Calculated properties

Task: estimate the r2SCAN meta-GGA result for trigonal ZrTa2C3 (No. 164).
Answer: density 11.59 g/cm³, energy above competing phases -1 meV/atom, cohesive energy 8.21 eV/atom and states at Fermi level 0.27 per eV per atom

Task: estimate the r2SCAN meta-GGA result for the (011) surface of Ba4Fe4O11 (P1) (remark: may be polar).
Answer: surface energy 0.94 J/m2

Q: What does the study of doping limits (r2SCAN, against HSE06's band edges) give for BeP2 (C2/c)?
A: The n-type doping limit below the conduction-band bottom is -0.92 eV and the p-type doping limit above the valence-band top is -0.67 eV.

Task: estimate the r2SCAN meta-GGA result for a (10-10)-oriented hexagonal Zr6FeTe2 surface (No. 189).
Answer: surface energy 1.13 J/m2

Task: estimate the r2SCAN meta-GGA result for orthorhombic ZrPd2Zn (No. 59).
Answer: computed band gap 0.00 eV

Q: What does r2SCAN meta-GGA give for interstitial B in HfTaC2 (R-3m)?
A: The binding energy of one added B atom is -3.03 eV, the volume that one added B atom takes up is 7.9 Å³ and the change of the cell's net moment with one B atom added is 0.00 μB.

Task: estimate the r2SCAN+U+rVV10 result for α-WO3 (No. 129).
Answer: elongation of the equilibrium shape 1, flatness of the equilibrium shape 1.76, share of the equilibrium shape on its main form of face 65 %, mean surface energy of the equilibrium shape 0.67 J/m², formation energy of a 5 nm particle -2.097 eV per atom and sphericity of the equilibrium shape 0.875

Task: estimate the r2SCAN meta-GGA result for the (012) surface of AgV2O6 (P-1).
Answer: surface energy 0.53 J/m2

Q: What does r2SCAN meta-GGA give for a (211)-oriented cubic perovskite LaAlO3 surface?
A: The ionization energy is 6.50 eV.

Q: What does r2SCAN meta-GGA give for rhombohedral Ca3Ir2O9 (No. 167)?
A: The volume is 11.9 Å³/atom.

Task: estimate the r2SCAN meta-GGA result for monoclinic Hf12Zr24C36N (No. 10) (without spin polarization).
Answer: density 8.49 g/cm³, cohesive energy 7.73 eV/atom and states at Fermi level 0.159 per eV per atom

Q: What does the study of a defect in HSE06 (with r2SCAN+rVV10's lattice and size correction) give for the Ru_Bi defect in trigonal Bi4As2Se3 (No. 164)?
A: The defect's donor level by HSE06, below the conduction-band bottom is 0.33 eV, the defect's acceptor level by HSE06, above the valence-band top is 0.59 eV and the defect's deepest level by HSE06, from the nearer band edge is 0.31 eV.

Task: estimate the r2SCAN meta-GGA result for NaPt4Ge4 (I422).
Answer: energy of formation -0.49 eV/atom

Q: What does r2SCAN+rVV10 give for monoclinic Sc2NiSi (No. 11)?
A: The net moment is 0.00 μB/atom.

Q: What does r2SCAN meta-GGA give for the (101) surface of Ba3AlO5 (I4/mcm)?
A: The surface energy is 0.58 J/m2.

Task: estimate the r2SCAN+rVV10 result for orthorhombic K3TeCl (No. 62).
Answer: volume 38.1 Å³/atom